1. nickel monoaluminide (NiAl) (space group Pm$\bar{3}$m), migration of the chlorine interstitial, at the highest-energy saddle point for 3D diffusion, Cl coordinated by 2 Ni and 3 Al: r²SCAN lower Cl vibrational frequency ħω normal to the jump path in a rigid host lattice 49 meV, vibrational quantum of Cl for the higher of two modes orthogonal to the reaction coordinate (rigid host) 50 meV
2. ruthenium metal (Ru) (space group P6$_3$/mmc), migration of the chlorine interstitial, rate-limiting transition state for 3D diffusion, Cl adjacent to 7 Ru: r²SCAN lower Cl vibrational frequency ħω normal to the jump path in a rigid host lattice 66 meV, vibrational quantum of Cl for the higher of two modes orthogonal to the reaction coordinate (rigid host) 69 meV
3. cobalt aluminide (CoAl) (space group Pm$\bar{3}$m), chlorine interstitial, ground-state configuration, Cl adjacent to 4 Co and 2 Al: r²SCAN (remark: run without spin, though r2SCAN would give the crystal moments) smallest ħω of the three localized Cl modes in a rigid host lattice 41 meV, Cl LVM energy (middle of 3 modes, fixed host) 56 meV, vibrational quantum hν of Cl in a rigid host (stiffest of three modes) 57 meV
4. TaC (space group Fm-3m), Cl trapped at a vacancy of C, Cl next to 6 Ta and 12 C: r²SCAN smallest ħω of the three localized Cl modes in a rigid host lattice 39 meV, Cl LVM energy (middle of 3 modes, fixed host) 39 meV, vibrational quantum hν of Cl in a rigid host (stiffest of three modes) 39 meV
5. rhodium aluminide (RhAl) (space group Pm$\bar{3}$m), Cl at a vacancy trap on the Al sublattice, Cl coordination: 8 Rh + 6 Al: r²SCAN smallest ħω of the three localized Cl modes in a rigid host lattice 21 meV, Cl LVM energy (middle of 3 modes, fixed host) 21 meV, vibrational quantum hν of Cl in a rigid host (stiffest of three modes) 21 meV